{"compound": "trigonal ordered GaTe₀.₃₇₅Se₀.₆₂₅", "space_group": "P3m1, trigonal", "method": "MACE-MPA-0+D3(BJ) (machine-learned potential)", "ΔE_f [eV per atom]": -0.48}
{"compound": "tetragonal PtRh₂Ru", "space_group": "I4̄m2, tetragonal", "method": "TM", "remark": "doubtful: it includes the strain energy of another functional's geometry", "ΔE_f [eV per atom]": 0.01}
{"compound": "orthorhombic AuCu₇In", "space_group": "Imm2, orthorhombic", "method": "DFT-r2SCAN", "remark": "doubtful: it includes the strain energy of another functional's geometry", "ΔE_f [eV per atom]": -0.01}
{"compound": "tetragonal BCrO₄", "space_group": "I4̄, tetragonal", "method": "DFT-PBEsol", "ΔE_f [eV per atom]": -2.00}
{"compound": "Ti3Cu2Al4", "space_group": "C2/m", "method": "PET-MAD-S 1.6 (machine-learned potential)", "ΔE_f [eV per atom]": -0.37}
{"compound": "cubic AgAuInY", "space_group": "F4̄3m, cubic", "method": "TM", "remark": "doubtful: it includes the strain energy of another functional's geometry", "ΔE_f [eV per atom]": -0.55}
{"compound": "monoclinic ordered PbSnMg₀.₅Cd₀.₅Se₃", "space_group": "C2, monoclinic", "method": "PET-OMat-S (machine-learned potential)", "ΔE_f [eV per atom]": -0.60}
{"compound": "CrMn2C", "space_group": "Cmcm", "method": "DFT-r2SCAN", "ΔE_f [eV per atom]": 0.18}
{"compound": "tetragonal ScTeY", "space_group": "P4/nmm, tetragonal", "method": "DFT-HSE06", "remark": "doubtful: it includes the strain energy of another functional's geometry", "ΔE_f [eV per atom]": -1.01}
{"compound": "SrCd6Zn3Ag", "space_group": "P-6m2", "method": "DFT-r2SCAN", "ΔE_f [eV per atom]": -0.13}
{"compound": "triclinic CHf₄N₂", "space_group": "P1, triclinic", "method": "DFT-r2SCAN", "ΔE_f [eV per atom]": -1.42}
{"compound": "tetragonal SnTi₂V", "space_group": "P4/mmm, tetragonal", "method": "mBEEF", "remark": "doubtful: it includes the strain energy of another functional's geometry", "ΔE_f [eV per atom]": -0.27}